{"compound": "amorphous oxide with a metal composition of In:Ga:Zn = 2:1:3", "system": "hydroxyl's O at interstitial H (charge +1)", "method": "r2SCAN with a full core hole", "remark": "such values missed their lab check; a learned potential made the glass; some sites include a lasting rearrangement of the glass", "scatter (1σ) of the shift of the centroid of the O K-edge absorption (over 29 sites) [eV]": 0.24, "shift of the centroid of the O K-edge absorption (relative to the same atom without the defect, mean over the 8 sites where it's bonded to 2 In and 1 Zn) [eV]": 1.00, "shift of the centroid of the O K-edge absorption (relative to the same atom without the defect, mean over the 3 sites where it's bonded to 3 In) [eV]": 1.10, "shift of the centroid of the O K-edge absorption (relative to the same atom without the defect, mean over the 5 sites where it's bonded to 1 In, 1 Ga and 1 Zn) [eV]": 0.81, "shift of the centroid of the O K-edge absorption (relative to the same atom without the defect, mean over the 5 sites where it's bonded to 1 In and 2 Zn) [eV]": 1.14, "shift of the centroid of the O K-edge absorption (relative to the same atom without the defect, mean over the 5 sites where it's bonded to 3 Zn) [eV]": 0.90}
{"compound": "low-density amorphous InGaZnO4 (5.24 g/cm³)", "system": "hydroxyl's O at interstitial H (charge +1)", "method": "r2SCAN with a full core hole", "remark": "such values missed their lab check; a learned potential made the glass; some sites aren't minima in HSE06; some sites include a lasting rearrangement of the glass", "scatter (1σ) of the shift of the centroid of the O K-edge absorption (over 36 sites) [eV]": 0.20, "shift of the centroid of the O K-edge absorption (relative to the same atom without the defect, mean over the 5 sites where it's bonded to 1 Ga and 1 Zn) [eV]": 0.76, "shift of the centroid of the O K-edge absorption (relative to the same atom without the defect, mean over the 4 sites where it's bonded to 2 In) [eV]": 0.78, "shift of the centroid of the O K-edge absorption (relative to the same atom without the defect, mean over the 6 sites where it's bonded to 2 In and 1 Zn) [eV]": 0.77, "shift of the centroid of the O K-edge absorption (relative to the same atom without the defect, mean over the 5 sites where it's bonded to 1 In and 1 Ga) [eV]": 0.96, "shift of the centroid of the O K-edge absorption (relative to the same atom without the defect, mean over the 3 sites where it's bonded to 1 In, 1 Ga and 1 Zn) [eV]": 0.76}